Computed values

According to r2SCAN+rVV10, TlMo2O2Cl7 (Pmmn, No. 59) has a lattice constant a of 6.878 Å, a lattice constant b of 9.478 Å and a lattice constant c of 8.781 Å.
According to DFT-r2SCAN, Re substituting for In (Re_In) in TiAl3-type Pd3In (1 in 8) has a lattice constant a of 4.056 Å, a lattice constant c of 7.679 Å, a mean distance from the doped site to its 12 nearest neighbours of 2.750 Å and a change in volume per atom of -1.139 %.
At the DFT-r2SCAN level, Mg2ZrRh (I4/mmm) shows a lattice constant a of 4.332 Å, a lattice constant c of 16.60 Å, a density of 5.176 g/cm³, a mean distance to the nearest neighbour of 2.831 Å and a shortest distance between two atoms of 2.737 Å.
At the DFT-r2SCAN level, Zr substituting for Sc (Zr_Sc) (16-fold site) in Sc3Pt7Si4 (P-1, No. 2) (1 in 6) shows a lattice constant a of 3.927 Å, a lattice constant b of 7.730 Å, a lattice constant c of 8.152 Å, a mean distance from the doped site to its 16 nearest neighbours of 3.140 Å and a change in volume per atom of -0.191 %.
At the DFT-r2SCAN level, Ti substituting for V (4-fold site) in V3C2 (Cmcm) (1 in 18) shows a lattice constant a of 2.922 Å, a lattice constant b of 9.384 Å, a lattice constant c of 7.138 Å, a mean distance from the doped site to its 4 nearest neighbours of 2.049 Å and a change in volume per atom of 0.912 %.
At the DFT-PBEsol level, a (100)-oriented slab of SrScIn (about 7 Å thick (on the ordered crystal's own axes)) shows a lattice constant a of 4.919 Å, a lattice constant b of 7.701 Å, a mean distance to the nearest neighbour of 3.038 Å and a height between the outermost atoms of 4.769 Å.
At the DFT-r2SCAN level, Co substituting for Cu (Co_Cu) (next to 1 Au, 1 Cu and 6 Sn) in AuCuSn2 (R-3, No. 148) (1 in 6) shows a lattice constant a of 7.305 Å, a lattice constant c of 15.99 Å, a mean distance from the doped site to its 8 nearest neighbours of 2.630 Å and a change in volume per atom of -1.312 %.
According to HSE06+D3, La2PbI2 (R-3m) has a lattice constant a of 4.647 Å, a lattice constant c of 32.91 Å, a density of 5.979 g/cm³, a mean distance to the nearest neighbour of 3.263 Å and a mean spacing of the layers of 10.97 Å.
According to DFT-r2SCAN, Cr substituting for Zn (Cr_Zn) (site 1 of 2) in 4H-ZnS (1 in 16) has a lattice constant a of 3.809 Å, a lattice constant c of 12.53 Å, a mean distance from the doped site to its 4 nearest neighbours of 2.381 Å and a change in volume per atom of 0.516 %.
At the DFT-r2SCAN level, AlW4 (I4/m) shows a lattice constant a of 7.014 Å, a lattice constant c of 3.181 Å, a density of 16.18 g/cm³, a mean distance to the nearest neighbour of 2.686 Å and a mean distance from Al to its 14 nearest neighbours of 2.917 Å.
According to DFT-r2SCAN, Ti6Ni2N (C2/m, No. 12) has a lattice constant a of 10.18 Å, a lattice constant b of 3.006 Å, a lattice constant c of 8.246 Å, a density of 5.513 g/cm³, a mean distance to the nearest neighbour of 2.234 Å and a β of the conventional cell of 90.95 °.
At the DFT-r2SCAN level, Mo on a lattice site (Mo_Pt) in fcc Pt (1 in 27) shows a lattice constant a of 3.939 Å, a mean distance from the doped site to its 12 nearest neighbours of 2.743 Å and a change in volume per atom of -0.051 %.